First-principles data

gas-phase reaction B(NEtMe)3 → B(NHMe)(NEtMe)2 + C2H4; CCSD(T)//PBE0-D3(BJ) (remark: not checked against measurements); ΔH(298 K) of reaction: 73.5 kJ mol⁻¹
ligand dissociation on Al/Sc-terminated Al3Sc(111) (*Al(CH3CH(CH2)CH3)(Cp) → *Al(Cp) + *CH3CH(CH2)CH3); harmonic transition-state theory on RPBE//rev-vdW-DF2; log10 k_fwd (s⁻¹) at 200 °C: 5.3; log10 k_fwd (s⁻¹) at 300 °C: 6.6; log10 k_fwd (s⁻¹) at 400 °C: 7.5; lg(k_rev/s⁻¹) at 300 °C, site-normalised, unit coverages: 3.8
the gas-phase reaction Al(CH3CH(CH3)O)(CH3)2 + SiF(OH)(OSiH3)2 → Al(OSiF(OSiH3)2)(CH3CH(CH3)O)(CH3) + CH4, second reactant: a molecular model of a silanol beside a fluoride; surface modeled: silica; PBE0-D3(BJ)//ωB97X-D3(BJ) (remark: not checked against measurements); ΔH‡(298 K) relative to separated reactants on the singlet surface: -46.6 kJ mol⁻¹
gas-phase fragmentation of SiF3(OCH2CF3) into separated OCH2CF3⁺ (isomerized) and SiF3⁻ ions by inelastic electron scattering; B2GP-PLYP-D3(BJ)//ωB97X-D3(BJ) (remark: not checked against measurements); thermodynamic threshold energy at 0 K: 10.86 eV
fluorosilicate glass (SiOF) with 7% F (modelled as Si36F8O68), reaction Si-F + H2 → Si-H + HF of one molecule with one Si-F bond, at one 1.59 Å bond picked for a low transition state, with the attacked Si bonded to F at 1.59, O at 1.60, O at 1.60 and O at 1.62 Å, and the leaving F to 1 Si; r2SCAN on r2SCAN+rVV10 geometries (remark: not checked against measurements; the glass is a bond-switching model); pre-reaction complex (PRC) formation energy from the free gas molecule and the empty glass host: -0.04 eV
non-crystalline In–Ga–Zn oxide with [In]:[Ga]:[Zn] = 3:1:1, mean spectrum of 8 random O atoms, pristine, quenched model 2, 1 eV broadening, energies calibrated against the measured ZnO peak; r2SCAN with a full core hole (remark: not checked against measurements; a learned potential made the glass); O K-edge XAS peak cross-section (1st of 2 peaks): 0.93 Mb; cross section at the 2nd of 2 maxima in the O K-edge NEXAFS: 0.69 Mb
reaction Al(EtCp)Cl2* → AlCl2* + (EtCp)* on Al/Co-terminated CoAl(110); rev-vdW-DF2 (remark: this method missed its lab check; the program warned about an electronic state); forward barrier Ea,fwd, referenced to the adsorbed reactant: 0.59 eV; ETS relative to the gas-phase reactant: -2.66 eV
amorphous Al2O3 with 7.2 OH per 100 Å² of surface, reaction [C6H6N]* + Mo(PhEt)2 → [C6H6N]Mo(PhEt)* + PhEt (Mo(PhEt)2 = bis(ethylbenzene)molybdenum) at a full inhibitor layer of aniline (bound by aniline + OH* → C6H6N* + H2O; 4.5 per nm²), 10 Pa gas pressure, 1.11 nm² cell; transition-state theory on HSE06-D3(BJ)//r2SCAN+rVV10 (remark: not checked against measurements; from a constrained structure, not a true saddle; one patch of a glass that a learned potential made; the slab has a lower form; with estimated vibrations); log10(k_rev/s⁻¹) at 250 °C: -7.9; log10 of the reaction probability at 250 °C: -42.5
removal of one chlorine atom from an isolated IrCl3(OH) molecule to leave IrCl2(OH); PBE0-D3(BJ)//ωB97X-D3(BJ) (remark: not checked against measurements; a ground state's spin is unsure); energy required to break the bond at T = 0 K: 2.52 eV
non-crystalline In–Ga–Zn oxide with [In]:[Ga]:[Zn] = 5:1:3, O atom (bonded to 2 In and 1 Ga; 2.69 Å from the defect) at an O vacancy (charge 0; the missing O was bonded to 1 Ga and 2 Zn; nearest metals Ga at 1.6 Å, Zn at 1.7 Å, Zn at 1.8 Å, In at 3.0 Å and Ga at 3.4 Å); HSE06 on r2SCAN geometries (remark: such values missed their lab check; a learned potential made the glass); ¹⁷O quadrupole coupling C_Q (eQV_zz/h): 4.93 MHz
BF3 adsorbed on TiN(111) with O occupying all sites of the next N layer, associative (non-dissociative) adsorption at 1.08 nm⁻²; rev-vdW-DF2 (remark: not checked against measurements; an idealized termination); adsorbate binding energy Eb (more negative = stronger binding): -0.25 eV
the gas-phase dissociative electron attachment e⁻ + Nb(NtBu)Br3 → Nb(NtBu)Br2 + Br⁻; ωB97M-V//ωB97X-D3(BJ) (remark: not checked against measurements); thermodynamic threshold energy at 0 K: 0.53 eV
amorphous InGaZnO4, O atom (bonded to 1 In, 1 Ga and 2 Zn; 2.65 Å from the defect) at an O vacancy (charge 0; the missing O was bonded to 1 In, 1 Ga and 2 Zn; nearest metals In at 1.7 Å, Ga at 1.7 Å, Zn at 2.4 Å, Zn at 2.8 Å and In at 3.6 Å); DFT-r2SCAN (remark: such values missed their lab check; a learned potential made the glass; the sign means little, as η is near 1); ¹⁷O quadrupole coupling C_Q (eQV_zz/h): -2.93 MHz; quadrupolar asymmetry parameter ηQ: 0.99
the product complex of the gas-phase protolysis Hf(N(CH3)2)4 + HCl → Hf(N(CH3)2)3Cl + HN(CH3)2, singlet; PBE0-D3(BJ)//ωB97X-D3(BJ) (remark: not checked against measurements); ΔH_298 with respect to the isolated reactants: -179.0 kJ mol⁻¹
H2O/θ-TaN(0001) with a full monolayer of NH on the next-layer N positions, associative (non-dissociative) adsorption at 1.12 nm⁻²; rev-vdW-DF2 (remark: not checked against measurements; an idealized termination); adsorbate binding energy Eb (more negative = stronger binding): -0.24 eV
TiSi2(001) (Strukturbericht C54, clean surface), Cl atom (bonded to Si, and to Ti of the surface; one of 2 alike) of intact adsorbed SiHCl3, at a coverage of 0.64/nm²; RPBE ΔSCF on r2SCAN+rVV10 geometries (remark: not checked against measurements; the thin slab distorts; the surface is metastable, as it has a lower form; at best metastable, as a reacted form is lower); ΔEB(Cl 2p3/2) relative to Si-bonded Cl in SiHCl3 gas with the surface's pre-adsorption work function added: -1.90 eV
free pair of neutral iridium and lead atoms, lowest-energy electronic solution found, head-on encounter, energy as ECM; scalar-relativistic Hartree-Fock (remark: not checked against measurements); minimum internuclear distance at a collision energy of 300 eV: 1.053 angstrom; minimum internuclear distance at a collision energy of 1000 eV: 0.798 angstrom; minimum internuclear distance at a collision energy of 3000 eV: 0.599 angstrom
gaseous As(SiH3)3⁻, doublet, anion of: tris(silyl)arsine; ωB97X-D3(BJ); As partial atomic charge (Hirshfeld): -0.29 e; least positive Hirshfeld charge on one silyl ligand: -0.39 e; most positive Hirshfeld charge on one silyl ligand: -0.15 e; Hirshfeld spin population on the As atom: 0.30; lowest Hirshfeld spin population on one silyl ligand: 0.07; highest Hirshfeld spin population on one silyl ligand: 0.57
Ru(EtCp)2 adsorbed on bare bixbyite In2O3(111), coverage 0.56 per nm², intact; RPBE-D3//r2SCAN+rVV10 (remark: not checked against measurements); adsorbate binding energy Eb (more negative = stronger binding): -1.07 eV
gas-phase dissociative ionization e⁻ + BH2(NMe3) → BH2⁺ + NMe3 + 2 e⁻; r2SCAN-D4//ωB97X-D3(BJ) (remark: not checked against measurements); thermodynamic threshold energy at 0 K: 10.29 eV
gas-phase ligand exchange Cu(hfac)(vtms) + AlH3 → CuH(vtms) + AlH2(hfac), hfac: hexafluoroacetylacetonate, vtms: vinyltrimethylsilane, SiC5H12; ωB97X-D3(BJ); d(Cu–H) of the new bond in the first product: 1.53 angstrom; first-product Mayer bond order for the newly created Cu–H bond: 0.97; Hirshfeld partial charge on the Cu atom of the first product: 0.21 e; length of the newly formed Al–O bond in the second product: 1.87 angstrom; Mayer bond order between the newly bonded Al and O atoms in the second product: 1.28; Hirshfeld charge of the aluminum atom in the second product: 0.45 e
TaTe4 in P4/mcc, no. 124, cell and coordinates from the r²SCAN meta-GGA; r2SCAN + Boltzmann transport with a constant mean free path (remark: this method missed its lab check; without dispersion, so weakly bound layers or chains may lie too far apart; so anisotropic that a polycrystal's value can lie far from the mean); nH(295 K) from the magnitude of the mean Hall coefficient: 0.460 ×10²² cm⁻³; Hall mobility per nm of mean free path at 295 K: 3.24 cm²/Vs
amorphous Ga2O3, Ga atom (bonded to 5 O; 2.94 Å from the defect) at an O vacancy holding one H (charge -1; as H on metal; the missing O was bonded to 3 Ga; nearest metals Ga at 1.3 Å, Ga at 1.6 Å, Ga at 2.6 Å, Ga at 3.5 Å and Ga at 3.5 Å); LAK on r2SCAN geometries (remark: such values missed their lab check; a learned potential made the glass; metals trap two of the electrons, and in HSE06 such forms are almost never as stable as charge +1); ⁷¹Ga QCC (C_Q): -12.7 MHz
an isolated pair of neutral Ni and Rh atoms, lowest electronic state found, classical scattering by the repulsive part of the potential, Rh striking Ni at rest, by laboratory energy; scalar-relativistic r2SCAN (remark: not checked against measurements); Sn(E = 275 eV): 488 eV Å²; Sn(E = 826 eV): 937 eV Å²; Sn(E = 2753 eV): 1770 eV Å²; Sn(E = 8260 eV): 2900 eV Å²
amorphous SiO2 with 4.1 OH per 100 Å² of surface, reaction O-[C4H12NSi]* + RuCp2 → O-Ru(C5H5)* + [C4H12NSi]C5H5 (RuCp2 = bis(cyclopentadienyl)ruthenium) at a full inhibitor layer of bis(dimethylamino)dimethylsilane (bound by SiMe2(NMe2)2 + H* → SiC4H12N* + C2H7N; 2.1 per nm²), less one molecule per cell,, 10 Pa gas pressure, 1.45 nm² cell; transition-state theory on r2SCAN+rVV10 (remark: not checked against measurements; a higher saddle may lie on the way; from a constrained structure, not a true saddle; one patch of a glass that a learned potential made; the reference layer relaxed to a lower form; the slab has a lower form; with estimated vibrations); log10 of the prefactor of the reaction from the adsorbed state in s⁻¹ at 250 °C: 11.6; base-10 logarithm of the unimolecular rate constant from the adsorbed state in s⁻¹ at 250 °C: -23.5
sinoite (Si2ON2), Rh at the Si position (RhSi); DFT-HSE06; highest stable charge state: 1 e; lower end of the stable charge-state range: -4 e
(Zn, Ta) co-doped layered hexagonal GaN with 8.33% Zn and 4.17% Ta on the cation sites, layers held flat, no applied stress, one SQS realization with cell contents Ga42Zn4Ta2N48; r2SCAN+rVV10 (remark: not checked against measurements); ΔE vs. wurtzite (B4): 415.2 meV per formula unit
amorphous In-Ga-Zn oxide (In:Ga:Zn = 2:1:1), Ga atom (with a share of the trapped electrons; neighbours O at 1.82, 1.94 and 2.02 Å; nearest metal Zn at 2.34 Å; 2.41 Å from the defect) at interstitial H (charge -1; as a hydroxyl; nearest metals Ga at 2.4 Å, In at 2.7 Å, In at 2.7 Å, In at 2.8 Å and In at 2.8 Å); LAK ΔSCF on r2SCAN geometries (remark: not checked against measurements; a learned potential made the glass; metals trap two of the electrons, and in HSE06 such forms are almost never as stable as charge +1; without the cell's charged background, about 0.2 eV higher per unit of positive charge); Ga 2p core-level shift (CLS) from the mean Ga binding energy in the pristine film: -0.59 eV
β-Si3N4(0001) with surface group densities of 6.0 nm⁻² for OH and 6.0 nm⁻² for NH, etch step (*N)2SiF2 + H2O(g) → (*N)SiF2(OH) + *NH (H2O breaking the Si-N back bond; once the site has reacted with 1 HF; the site also has a dative bond to *NH2), in-plane cell area of 1.50 nm²; HSE06-D3(BJ)//r2SCAN+rVV10 (remark: r2SCAN+rVV10 missed its lab check on barriers; the surface is metastable, as it has a lower form); activation barrier relative to the adsorbed reactants: 1.14 eV; energy of the transition state with respect to the infinitely separated reactants: 0.36 eV; reverse barrier from an intermediate: 0.37 eV
diamond cubic Si, substitutional Ag impurity (AgSi); DD-RSH-CAM; shortest Ag–Si separation, defect charge +1: 2.43 angstrom; Ag off-site displacement, q = +1: 0.18 angstrom; shortest Ag–Si separation, defect charge 0: 2.41 angstrom; Ag off-site displacement, q = 0: 0.12 angstrom; shortest Ag–Si separation, defect charge -1: 2.39 angstrom; Ag off-site displacement, q = -1: 0.07 angstrom
reaction Ir(MeCp)(cod)* → Ir(cyclo[CCH2CH2CHCHCH2CH2CH])(MeCp)* + H* on Ir(211), cod: 1,5-cyclooctadiene; rev-vdW-DF2 (remark: this method puts whole depositions too far uphill); ΔE_rxn (species adsorbed separately): -1.44 eV
Co5/Ru(0001), best structure from the search, no reaction with the substrate; r2SCAN+rVV10 (remark: this method missed its lab check; the program warned about an electronic state); E_detach (one atom to an isolated adatom): 0.66 eV